Calculated properties

r2SCAN-L predicts that tetragonal Au8Co (I4/mmm, No. 139) (remark: not the ground state; doubtful: it includes the strain energy of another functional's geometry) has a formation enthalpy of 0.13 eV/atom.